{"compound": "gas-phase reaction SiPh(OMe)3 + H2O → Si(OH)(OMe)3 + C6H6", "method": "ωB97M-V//PBE0-D3(BJ)", "remark": "not checked against measurements", "ΔH_298K for the reaction [kJ/mol]": -104.1, "G(products) − G(reactants) at 298 K and 1 bar [kJ/mol]": -106, "G(products) − G(reactants) at 500 K and 1 bar [kJ/mol]": -109, "G(products) − G(reactants) at 700 K and 1 bar [kJ/mol]": -112}
{"compound": "the gas-phase reaction HCHO → CO + H2", "method": "r2SCAN+rVV10//PBE0-D3(BJ)", "remark": "not checked against measurements", "ΔH_298K of reaction [kJ/mol]": 21.4}
{"compound": "gas-phase insertion TiCpCl3 + SiH2 → Ti(SiH2Cl)CpCl2", "method": "PW6B95-D3(BJ)//ωB97X-D3(BJ)", "remark": "the same calculation in ωB97M-V missed its lab check on transition metals' reaction enthalpies", "298 K reaction enthalpy [kJ/mol]": -196.1}
{"compound": "gas-phase reaction AlH2(NEtMe) → AlH3 + MeN=CHMe", "method": "r2SCAN-D4//PBE0-D3(BJ)", "remark": "not checked against measurements", "ΔH_298K for the reaction [kJ/mol]": 173.3}
{"compound": "addition channel of the gas-phase MoOF4 + N2H4 reaction leading to Mo(NH2NH)(OH)F4", "method": "PBE0-D3(BJ)//ωB97X-D3(BJ)", "remark": "not checked against measurements", "298 K reaction enthalpy [kJ/mol]": -8.2}
{"compound": "the gas-phase insertion MoCl5 + SiH2 → Mo(SiH2Cl)Cl4", "method": "CCSD(T)//ωB97X-D3(BJ)", "remark": "the same calculation in ωB97M-V missed its lab check on transition metals' reaction enthalpies", "298 K reaction enthalpy [kJ/mol]": -285.4}
{"compound": "gas-phase reaction Zn(OiPr)2 → ZnH(OiPr) + Me2CO", "method": "r2SCAN-D4//PBE0-D3(BJ)", "remark": "not checked against measurements", "ΔH_298K for the reaction [kJ/mol]": 71.5}
{"compound": "gas-phase reaction vtms → Si(CH2)(CH3)2 + C2H4", "system": "vtms: vinyltrimethylsilane, SiC5H12", "method": "ωB97M(2)//PBE0-D3(BJ)", "remark": "not checked against measurements", "ΔH_298K of reaction [kJ/mol]": 221.3}
{"compound": "gas-phase reaction GaEt3 + NH3 → GaEt2(NH2) + C2H6", "method": "ωB97M(2)//PBE0-D3(BJ)", "remark": "not checked against measurements", "ΔH_298K for the reaction [kJ/mol]": -73.0}
{"compound": "the gas-phase protolysis TiI4 + CH3OH → Ti(CH3O)I3 + HI", "method": "CCSD(T)//ωB97X-D3(BJ)", "remark": "the same calculation in ωB97M-V missed its lab check on transition metals' reaction enthalpies", "298 K reaction enthalpy [kJ/mol]": -20.4}
{"compound": "gas-phase reaction Ti(NEt2)4 + H2S → Ti(NEt2)3(SH) + HNEt2", "method": "ωB97M(2)//PBE0-D3(BJ)", "remark": "not checked against measurements", "ΔH_298K for the reaction [kJ/mol]": -53.0}
{"compound": "gas-phase reaction SiCl3N(C(CH3)(NCH(CH3)2))(CH(CH3)2) → SiCl3NHCH(CH3)2 + CH3CH(CH3)NCCH2", "method": "rev-vdW-DF2//PBE0-D3(BJ)", "remark": "not checked against measurements", "ΔH_298K of reaction [kJ/mol]": 132.2}